Formula, Case, Method, Remark, "Core-level Ge 3d5/2 binding energy (from the vacuum level of the adsorbate-free surface, calibrated to one measured line) [eV]", Core-level Ge 3d5/2 binding-energy shift (relative to the substrate's own line) [eV]
"uncovered (100) face of Si₀.₅Ge₀.₅, reconstructed into asymmetric dimers with primitive (2×2) periodicity", "surface Ge atom (bonded to 3 Si, and to Al of the adsorbate; 0.4 Å below the adsorbate-free surface's top heavy atom) beside intact adsorbed AlCl3, surface coverage 0.82 nm⁻²", HSE06 ΔSCF on r²SCAN+rVV10 geometries, "its lab check passed, but had no case like this; one random arrangement of the alloy; a 3p hole stands in for the 3d one", 33.89, -0.04
"bare Ge(100), with buckled dimers (p(2×2))", "surface Ge atom (bonded to 3 Ge, and to Cl of the adsorbate; 0.5 Å below the adsorbate-free surface's top heavy atom) beside reacted PCl3 (split into Cl2P (on Ge) and Cl (on Ge)), coverage 0.78 per nm²", PBEsol ΔSCF on r²SCAN+rVV10 geometries, "its lab check passed, but had no case like this; a 3p hole stands in for the 3d one; other products may be lower", 34.25, 0.43